Simulation summary

| formula | system | method | remark | defect formation energy ΔH_D,q (q = -3, E_F = E_V) [eV] | defect formation enthalpy with the Fermi energy at midgap [eV] |
|---|---|---|---|---|---|
| monoclinic ZrO2 | Na at the Zr position, under the most favourable growth conditions for the dopant, Δμ_Na = -2.26 eV and Δμ_Zr = -9.04 eV relative to the elemental phases | r2SCAN with HSE06 band edges | an unsure finite-size correction; not checked against measurements | 8.92 | 1.11 |